DFT results

MgGe₂O₅ [Cmcm, #63] by r2SCAN -> electron effective mass m* 0.32 mₑ
Zn₂Cd₃Te₅ [I-4m2, #119] by PBEsol -> electron effective mass m* 0.07 mₑ
InAl₂B₂As₅ [Cm, #8] by HSE06 -> electron effective mass m* 0.31 mₑ
ZnHgMg₂Te₂S₂ [Fmm2, #42] by PBEsol+U -> electron effective mass m* 0.14 mₑ
Mg₂Pb₃S₅ [R-3m, #166] by r2SCAN -> electron effective mass m* 0.34 mₑ
InLi₂Cl₃ [Immm, #71] by optB86b-vdW -> electron effective mass m* 0.57 mₑ
Ca₂SrI₆ [P-6, #174] by AK13 -> electron effective mass m* 1.65 mₑ
Sn₃CdZnO₈ [Cm, #8] by r2SCAN -> electron effective mass m* 0.25 mₑ
Ag₃Rb₃Sb₂ [R-3m, #166] by r2SCAN -> electron effective mass m* 0.34 mₑ
MgZnSi2As4 [Pc] by LDA -> electron effective mass m* 0.29 mₑ
V₂AgCuO₆ [R3, #146] by PBEsol+U (remark: doubtful) -> electron effective mass m* 2.70 mₑ
CaIn2O4 [Cmcm] by r²SCAN+D4 -> electron effective mass m* 0.27 mₑ
Au₂K₂RbCsP₂ [Pm, #6] by PBEsol -> electron effective mass m* 0.30 mₑ
PdCs₂H₂ [I4/mmm, #139] by sX-LDA -> electron effective mass m* 0.35 mₑ
CaN₆ [P2₁/m, #11] by r²SCAN+SOC -> electron effective mass m* 1.22 mₑ
NiSr₂BaO₄ [C2/c, #15] by r2SCAN -> electron effective mass m* 2.34 mₑ
AgLi₂AsS₄ [I-42m, #121] by r2SCAN -> electron effective mass m* 0.62 mₑ
Al₂InNP₂ [I-4m2, #119] by TASK -> electron effective mass m* 0.16 mₑ
MoNa₂O₂Te₂ [C2/c, #15] by r2SCAN -> electron effective mass m* 2.57 mₑ
CdLiKO₂ [P3m1, #156] by r2SCAN -> electron effective mass m* 0.34 mₑ
AlIn₂P₂Sb [Cm, #8] by AK13 -> electron effective mass m* 0.16 mₑ
K₂TeO₄ [I4/mmm, #139] by r²SCAN+D3(BJ) -> electron effective mass m* 0.65 mₑ
NaGeNO [Pmmn, #59] by LDA -> electron effective mass m* 0.24 mₑ
InKSiGeO₆ [C2, #5] by LDA -> electron effective mass m* 0.38 mₑ
In₃TlF₄ [I4mm, #107] by LMBJ -> electron effective mass m* 0.35 mₑ
YIn₂Sc₃N₆ [P-3m1, #164] by TASK -> electron effective mass m* 0.55 mₑ
Zn₂HgCdSe₃Te [P1, #1] by LDA (remark: doubtful: the gap is so narrow that the bands may be inverted) -> electron effective mass m* 0.03 mₑ
SnSiSSe₃ [P3m1, #156] by SCAN -> electron effective mass m* 0.37 mₑ
ZrSc₂CaO₆ [R-3, #148] by PBEsol -> electron effective mass m* 1.54 mₑ
BeGePAs [I2₁2₁2₁, #24] by HSE03 -> electron effective mass m* 0.33 mₑ
Na₆OTe₂ [Fm-3m, #225] by LDA -> electron effective mass m* 0.14 mₑ
AlGaCu₂O₄ [Pmma, #51] by r2SCAN -> electron effective mass m* 0.56 mₑ